Calculated properties

Compound & Case & Functional & Remark & Result \\
\hline
the gas-phase dissociative ionization e⁻ + Ru(CO)4(PMe3) → Ru(CO)4⁺ + PMe3 + 2 e⁻ & - & ωB97M-V//ωB97X-D3(BJ) & not checked against measurements; far from the other functionals & thermodynamic energy threshold E_thr at 0 K 9.02 eV \\
a-In–Ga–Zn–O with cation ratio In:Ga:Zn = 1:3:2 & Ga atom (bonded to 4 O at 1.84 to 1.87 Å), melt-quench model no. 7, without defects & LAK on r2SCAN geometries & such values missed their lab check; a learned potential made the glass & C_Q (e²qQ/h) of ⁷¹Ga -7.9 MHz \\
c-BN & As incorporated on the N sublattice (As_N) & r2SCAN & - & r_min(As–B), charge state q = +1 1.80 angstrom; magnitude of the As displacement from its lattice site for defect charge +1 0.03 angstrom; r_min(As–B), charge state q = 0 1.81 angstrom; magnitude of the As displacement from its lattice site for defect charge 0 0.00 angstrom \\
WCl6 on p(2×2)-O/Ir(111), 0.25 ML O in fcc hollows & non-dissociative adsorption, θ = 0.98 nm⁻² & r2SCAN+rVV10 & partly dissociated, with a bond stretched by over 18%; at best metastable, as a reacted form is lower in r2SCAN+rVV10 & shortest interfacial Cl-Ir bond, adsorbate Cl to substrate Ir 2.40 angstrom; largest change in W–Cl bond distance upon adsorption 0.471 angstrom \\